{"compound": "vacancy on an O site with 2 Al taking the place of 2 neighbouring Hf near the monoclinic HfO2(001)/a-SiO2 interface", "system": "distance to interface 1 = 0.2 Å, in m-HfO2", "method": "TASK", "remark": "one site in one model; one charge is only metastable; involves a charge at which the stack's own anions bond to each other; its depth differs with its charge; the same calculation in HSE06 missed its lab check", "ε(+2/+1) − E_VBM (monoclinic HfO2) [eV]": -0.43}
{"compound": "surface obtained by adding 10.2 Cl atoms per nm² to pristine Si(100) with tilted dimers in p(2×2) order", "system": "one impact of a neutral 25 eV H atom, normal incidence, aimed 0.1 Å from the highest Si atom, on a line passing 1.85 Å from an Cl 1.0 Å above the top and 0.10 Å from an Si at the top, slab at 0 K, at the moment of greatest force on the projectile", "method": "RPBE on r²SCAN geometries", "remark": "not checked against measurements; the pseudopotentials make the closest collision's repulsion too low; one trajectory, not a mean", "E_pot relative to the resting slab plus the isolated projectile [eV]": 23.59}
{"compound": "wurtzite CdSe (P6₃mc) in which Al replaces 6.25% of the Cd atoms, a dopant density of 1.1×10²¹ cm⁻³", "system": "non-SOC calculation, ordered array of charge-neutral dopants, undoped r2SCAN+rVV10 cell parameters", "method": "TASK on r²SCAN geometries", "remark": "not checked against measurements", "dopant scattering strength for electrons 0.98 eV from the band edge at scattering vector 0.45 Å⁻¹, as rms matrix element times cell volume [eV Å³]": 96}
{"compound": "amorphous In-Zn oxide (In:Zn = 1:3)", "system": "Zn atom (bonded to 4 O; 3.86 Å from the defect) at an O vacancy (charge 0; the missing O was bonded to 2 In and 1 Zn; nearest metals Zn at 1.2 Å, In at 1.9 Å, In at 2.1 Å, Zn at 3.2 Å and Zn at 3.4 Å)", "method": "r2SCAN meta-GGA", "remark": "such values missed their lab check; a learned potential made the glass", "C_Q (e²qQ/h) of ⁶⁷Zn [MHz]": -21.6, "quadrupolar asymmetry": 0.47}
{"compound": "isolated Zn adatom on clean β-Si3N4(0001)", "system": "not reacted with the substrate", "method": "rev-vdW-DF2", "remark": "the same calculation in r2SCAN+rVV10 missed its lab check; the intact adatom is only metastable; the surface is metastable, as it has a lower form", "adatom binding energy Eb, free-atom reference (positive = bound) [eV]": 1.40}
{"compound": "self-trapped holes (a peroxide at charge +2) in amorphous In-Zn oxide (In:Zn = 5:1)", "system": "on atoms within a few Å of an O site at the top of the valence band, originally bonded to Zn at 1.94 Å, In at 2.08 Å, In at 2.11 Å, Zn at 2.18 Å, Fermi level at the conduction band minimum, against the perfect film", "method": "HSE06 (relaxed in HSE06)", "remark": "a learned potential made the glass; not checked against measurements, and a related check on crystals missed; one site in one model", "E_form, charge state +2 [eV]": 0.81}
{"compound": "Nb at the Σ11 (113)[1-10] symmetric tilt grain boundary of fcc Cu", "system": "A = 0.85 nm² per solute", "method": "DFT (PBEsol)", "remark": "the same calculation in r2SCAN missed its lab check", "solute binding energy at the most stable site relative to a substitutional site in bulk Cu, negative if bound [eV]": -0.31}
{"compound": "gaseous AuMe(PF3)", "system": "name: methyl(trifluorophosphine)gold", "method": "G0W0@ωB97X-D3(BJ)//ωB97X-D3(BJ)", "remark": "not checked against measurements", "EB of occupied level 1 (numbered from the HOMO, degenerate levels grouped) [eV]": 9.4, "EB of occupied level 2 (numbered from the HOMO, degenerate levels grouped) [eV]": 11.1, "EB of occupied level 3 (numbered from the HOMO, degenerate levels grouped) [eV]": 11.5, "EB of occupied level 4 (numbered from the HOMO, degenerate levels grouped) [eV]": 13.7, "EB of occupied level 5 (numbered from the HOMO, degenerate levels grouped) [eV]": 15.4, "EB of occupied level 6 (numbered from the HOMO, degenerate levels grouped) [eV]": 16.7}
{"compound": "the gas-phase abstraction Ga(CH3)3 + NH2 → Ga(CH2)(CH3)2 + NH3", "method": "PBE0-D3(BJ)//ωB97X-D3(BJ)", "remark": "the same calculation in ωB97M-V missed its lab check on activation energies", "activation enthalpy ΔH‡ at 298 K for the doublet pathway from isolated reactants [kJ/mol]": 1.4}
{"compound": "COOH adsorbed on the Rh(211) surface precovered with 5.6 × 10^14 CO/cm²", "system": "1.07 nm² surface supercell", "method": "rev-vdW-DF2", "net Bader charge of the adsorbate [e]": -0.17, "work function change upon adsorption, ΔΦ [eV]": -0.04, "highest-frequency harmonic mode of the adsorbate [1/cm]": 3529}
{"compound": "gallium arsenide (GaAs)", "system": "O–As complex (OAs–AsGa), charge 0, spin 1/2, about C3v symmetry, nucleus: As with 4 Ga at 2.45 to 2.48 Å, 8.31 Å from the atom with the most spin, mean of 6 alike", "method": "r²SCAN on HSE06 geometries", "remark": "this charge is never the stable one; the cell is far too small for this state; the isotropic part lacks core polarization; in a test radical the isotropic part was over 25% off the all-electron value", "⁷⁵As isotropic hfcc [MHz]": 60.2, "axial hyperfine interaction parameter b for ⁷⁵As (where A∥ = a + 2b) [MHz]": 2.57}
{"compound": "ZnSe (space group F-43m) doped with 3.4×10²⁰ cm⁻³ P occupying 1.56% of the Se sublattice", "system": "periodically doped with neutral impurities, r2SCAN cell parameters from before doping, excluding SOC", "method": "LAK on r²SCAN geometries", "remark": "not checked against measurements", "host-core-aligned shift of the valence band maximum (VBM) with doping [eV]": 0.099, "VBM spectral weight [%]": 81, "P character of the VBM [%]": 8.8, "conduction-band shift ΔEc relative to the undoped crystal, aligned at the host cores [eV]": 0.039, "spectral weight PKm(k) of the conduction band edge state [%]": 99, "atom-projected weight of P at the conduction band edge EC [%]": 0.6}
{"compound": "clean MgO(100) surface", "system": "etch step CCl4(g) → CCl3 (on 2 Mg) + Cl (on 2 Mg), where the CCl3 is held only through its Cl, with no bond from its C to the surface (CCl4 breaking its C-Cl bond), 1.41 nm² supercell", "method": "HSE06-D3(BJ)//r²SCAN+rVV10", "remark": "not checked against measurements; a far lower form of the product probably exists; the saddle may be that of another motion", "ΔE‡_rev [eV]": 0.03}
{"compound": "interstitial H in amorphous In-Ge oxide (In:Ge = 5:1)", "system": "155-atom sample no. 2, Fermi level at the conduction band minimum, against ½H2", "method": "HSE06 hybrid DFT", "remark": "a learned potential made the glass; not checked against measurements; corrected for the glass's own relaxation", "defect formation energy at the lowest-energy site, q = +1 [eV]": -1.87}
{"compound": "ferroelectric orthorhombic HfO2", "system": "Y–Y complex (YHf–YHf), charge -1, spin 1/2, about C1 symmetry, nucleus: Hf with 7 O at 2.03 to 2.28 Å, 4.51 Å from the atom with the most spin", "method": "HSE06 hybrid DFT", "remark": "this charge is never the stable one; the electron may be partly the host's own; the isotropic part lacks core polarization", "isotropic hyperfine coupling constant of ¹⁷⁷Hf [MHz]": 2.55, "¹⁷⁷Hf anisotropic hyperfine parameter b (A∥ = a + 2b) [MHz]": 2.18}
{"compound": "amorphous Ga-Zn oxide (Ga:Zn = 2:1)", "system": "Ga atom (neighbours O at 1.87, 1.88, 1.99 and 2.00 Å; H at 1.63 Å; nearest metal Ga at 2.89 Å; 1.63 Å from the defect) at an O vacancy holding one H (charge -1; as H on metal; the missing O was bonded to 2 Ga and 1 Zn; nearest metals Zn at 1.8 Å, Ga at 1.8 Å, Ga at 2.4 Å, Ga at 3.0 Å and Ga at 3.2 Å)", "method": "LAK ΔSCF on r²SCAN geometries", "remark": "not checked against measurements; a learned potential made the glass; it may ionize in a larger cell; metals trap two of the electrons; without the cell's charged background, about 0.2 eV higher per unit of positive charge", "Ga 2p core-level shift (CLS) from the mean Ga binding energy in the pristine film [eV]": -0.12}